{"compound": "honeycomb layered Na₃SbCo₂O₆(0 1 0) surface", "system": "film 9.1 angstroms in thickness", "method": "r2SCAN meta-GGA", "net magnetization [μ_B/atom]": 0.50}
{"compound": "LiCd₂GaS₄ (lithium cadmium gallium sulfide)", "space_group": "#121", "system": "neutral Cd vacancy (V(Cd)), 32-atom supercell, elemental reference states", "method": "DFT (PBEsol)", "ΔEf [eV]": 4.20}
{"compound": "two-layer pseudowollastonite (CaSiO₃)", "system": "Sb-on-Si substitution (Sb(Si)) (site 1 of 2), on 1 of 6 sublattice sites", "method": "r2SCAN meta-GGA", "remark": "doubtful", "calculated maximum gap around the Fermi energy [eV]": 1.586}
{"compound": "Ti-Au-Al compound TiAuAl", "space_group": "#216", "method": "r2SCAN0", "calculated maximum gap around the Fermi energy [eV]": 1.861, "calculated E_LUMO − E_HOMO [eV]": 1.861}
{"compound": "Sr₂SiF₈(0 0 1) surface", "space_group": "#12", "system": "film 8.7 angstroms in thickness", "method": "vdW-DF3-opt2", "electron affinity (EA) [eV]": 1.38}
{"compound": "Os₂B₃ (osmium boride)", "space_group": "#194", "system": "(101̄0) surface plane, film 7.6 angstroms in thickness", "method": "r2SCAN+SOC", "density of states within about 0.2 eV of the Fermi energy [states/eV per atom]": 0.316}
{"compound": "Ti-Cu compound TiCu₃", "space_group": "#59", "system": "(1 0 0) surface plane, film 4.3 angstroms in thickness", "method": "HSE06 hybrid DFT", "density of states within about 0.2 eV of the Fermi energy [states/eV per atom]": 0.696}
{"compound": "ordered Mg₀.₄Zn₀.₆S₀.₂Te₀.₈", "space_group": "#160", "method": "MS0", "remark": "doubtful: it includes the strain energy of another functional's geometry", "E_form [eV per atom]": -0.75}
{"compound": "Co-Zn-Sn compound Co₂ZnSn₄", "space_group": "#166", "system": "(101̄1) surface plane, film 3.6 angstroms in thickness", "method": "r2SCAN meta-GGA", "avg. NN distance rNN [Å]": 2.503, "vertical distance between the film's topmost and bottommost nuclei [Å]": 1.932, "minimum atomic pair distance r_min [Å]": 2.473}
{"compound": "Ga₆NP₃As₂", "space_group": "#6", "system": "neutral As vacancy (V(As)) (site 1 of 2), 24-atom supercell, elemental reference states", "method": "DFT (PBEsol)", "ΔEf [eV]": 2.55}
{"compound": "Ti-Ir-Ni compound Ti₂Ir₉Ni", "space_group": "#123", "method": "r2SCAN meta-GGA", "density of states within about 0.4 eV of the Fermi energy [states/eV per atom]": 0.897}
{"compound": "alpha-NaVO3", "space_group": "C2/c", "system": "Li substituting for Na (site 2 of 2), 1 in 8", "method": "r2SCAN meta-GGA", "lattice parameter a [Å]": 10.44, "unit-cell edge length b [Å]": 9.548, "lattice parameter c [Å]": 5.842, "average nearest-neighbor distance at the 6-coordinate dopant site [Å]": 2.376, "change in average atomic volume [%]": -1.087}
{"compound": "Ti-Nb-Rh-In compound TiNbRh₆In₄", "space_group": "#139", "method": "r2SCAN meta-GGA", "transverse wave speed cT in a polycrystalline solid [km/s]": 2.030, "Debye temperature from elastic constants [K]": 269.4}
{"compound": "Mg₃Ni₅O₈ (magnesium nickel oxide)", "space_group": "#166", "system": "Cr-on-Ni substitution (Cr(Ni)) (site 1 of 3), on 1 of 10 sublattice sites", "method": "r2SCAN meta-GGA", "remark": "not the ground state", "substitution energy [eV]": -1.35}
{"compound": "YLuO₃ (yttrium lutetium oxide)", "space_group": "#8", "system": "Zr-on-Lu substitution (Zr(Lu)) (site 2 of 3), on 1 of 6 sublattice sites", "method": "HSE06 hybrid DFT", "substitution energy [eV]": 2.02}
{"compound": "Ti-Ni-Al compound Ti₆NiAl₂", "space_group": "#189", "system": "neutral Ti vacancy (V(Ti)) (14-fold site), 27-atom supercell, elemental reference states", "method": "DFT (PBEsol)", "ΔEf [eV]": 2.89}
{"compound": "LiSrCrF₆ (lithium strontium chromium fluoride)", "space_group": "#149", "method": "DFT (PBEsol)", "highest spin magnetic moment among all atomic sites [Bohr magnetons]": 2.355}
{"compound": "A15 Nb₃Ge", "system": "Fe-on-Nb substitution (Fe(Nb)), on 1 of 24 sublattice sites", "method": "HSE06 hybrid DFT", "substitution energy [eV]": 1.68}
{"compound": "Rb₂PdF₃Br(1 1 0) surface", "space_group": "#38", "system": "film 3.6 angstroms in thickness", "method": "r2SCAN meta-GGA", "avg. NN distance rNN [Å]": 2.241, "vertical distance between the film's topmost and bottommost nuclei [Å]": 3.268, "minimum atomic pair distance r_min [Å]": 1.965}
{"compound": "RbGaF₃ (rubidium gallium fluoride)", "space_group": "#2", "method": "r2SCAN meta-GGA", "V/N [Å³/atom]": 18.9}
{"compound": "CsK2OsO4", "space_group": "I-4m2", "method": "DFT (PBEsol)", "net magnetization [μ_B/atom]": 0.12}
{"compound": "NbVMo3", "space_group": "Cmcm", "system": "(110) surface, 8.5 Å film", "method": "HSE06 hybrid DFT", "density of states within about 0.2 eV of the Fermi energy [states/eV per atom]": 0.525}
{"compound": "MgGaAs (magnesium gallium arsenide)", "space_group": "#5", "method": "r2SCAN meta-GGA", "remark": "doubtful", "calculated Eg^dir [eV]": 0.501}
{"compound": "Pt9Pd2Au", "space_group": "P4/mmm", "system": "Ni substituting for Pt (site 3 of 4), 1 in 36", "method": "r2SCAN meta-GGA", "remark": "doubtful", "total spin magnetic moment of the cell [Bohr magnetons]": 7.736}
{"compound": "Y₆As₂PS₃", "space_group": "#2", "system": "Br-on-S substitution (Br(S)) (site 2 of 2), on 1 of 9 sublattice sites", "method": "DFT-LDA", "remark": "doubtful: it includes the strain energy of another functional's geometry", "substitution energy [eV]": 1.75}
{"compound": "Y₃IrAl₃SnGe", "space_group": "#143", "system": "neutral C interstitial (Cᵢ), 27-atom supercell, elemental reference states", "method": "DFT (PBEsol)", "ΔEf [eV]": 1.46}
{"compound": "Mn-Zn-Ga compound Mn₂Zn₅Ga", "space_group": "#55", "system": "In-on-Ga substitution (In(Ga)), on 1 of 4 sublattice sites", "method": "BEEF-vdW", "remark": "doubtful: it includes the strain energy of another functional's geometry", "substitution energy [eV]": 0.78}
{"compound": "W₂C₃ (tungsten carbide)", "space_group": "#44", "method": "revTPSS", "remark": "doubtful: it includes the strain energy of another functional's geometry", "E_form [eV per atom]": 0.68}
{"compound": "pyrite-type SiN₂", "system": "Cd-on-Si substitution (Cd(Si)), on 1 of 16 sublattice sites", "method": "r2SCAN meta-GGA", "total spin magnetic moment of the cell [Bohr magnetons]": 2, "highest spin magnetic moment among all atomic sites [Bohr magnetons]": 0.245}
{"compound": "ordered TiFeRhGa₀.₅Al₀.₅", "space_group": "#115", "system": "neutral Ti on the Fe site (Ti(Fe)), 32-atom supercell, elemental reference states", "method": "r2SCAN meta-GGA", "remark": "doubtful", "ΔEf [eV]": 0.64}
{"compound": "BiTeO3I", "space_group": "P21/c", "system": "neutral Te-on-I antisite, 24-atom cell", "method": "rVV10", "total spin magnetic moment of the cell [Bohr magnetons]": 1, "highest spin magnetic moment among all atomic sites [Bohr magnetons]": 0.558}
{"compound": "La-Pt-Zn compound La₅PtZn₄", "space_group": "#123", "method": "vdW-DF2", "remark": "doubtful: it includes the strain energy of another functional's geometry", "E_form [eV per atom]": -0.56}